Compound, Space group, Theory, Result
tetragonal ScNi2Ge2, P4/nmm, r2SCAN, absorptive part of the interband relative permittivity at 3 eV 12; absorptive part of the interband relative permittivity at 5 eV 9.3
Pd3CuAl4, R3, r2SCAN, "absorption cross section per particle volume (C_abs/V) for a small sphere immersed in water, 400 to 700 nm 13 μm²/μm³; absorption cross section per particle volume (C_abs/V) for a small sphere immersed in water, 700 to 1350 nm 5.4 μm²/μm³"
monoclinic AgCd2GaSe2S2, Pm, r2SCAN+rVV10, nearest-neighbour Ga–Se distance 2.37 Å; nearest-neighbour Cd–S distance 2.43 Å; nearest-neighbour Ag–S distance 2.45 Å; nearest-neighbour Ga–S distance 2.45 Å
tetragonal Tl2HfI5Cl, I4mm, r2SCAN+rVV10, electron occupation of the 6s subshell per thallium atom 2.0; band center ε_6s − E_VBM of occupied Tl states -4.72 eV; electron occupation of the 6p subshell per thallium atom 0.8; electron occupation of the 5d subshell per hafnium atom 2.6; electron occupation of the 5p subshell per iodine atom 5.2; band center ε_5p − E_VBM of occupied I states -1.87 eV
cubic Ni9S8, Fm-3m, r2SCAN, "ħω_p (intraband, unscreened) 2.91 eV; lowest-energy plasmon 3.84 eV; photon-energy span of the clear window above the plasmon 0.00 eV; localized surface plasmon resonance quality factor −ε_1/ε_2 at 633 nm 0.04; solar absorptance α_s (opaque) 43 %; daylight transmittance of a 10 nm film 29 %"
hexagonal PuMnGe, P6_3/mmc, r2SCAN, calculated electronic band gap 0.00 eV
hexagonal GeNb3O6, P6_3/mcm, r2SCAN, R(450 nm) 34 %; R(550 nm) 29 %; R(633 nm) 26 %; R(650 nm) 26 %
tetragonal YCrO4 (yttrium chromate(V)), I4_122, r2SCAN+U, density of states effective mass for electrons 5.9 m0; effective density of states at the conduction band edge at 300 K 3.6e+20 per cm³; separation between the lowest conduction band and the next one of the same spin 0.26 eV; separation between E_c↑ and E_c↓ 0.65 eV; effective mass of holes 5.7 m0; hole DOS mass m_dh 8.5 m0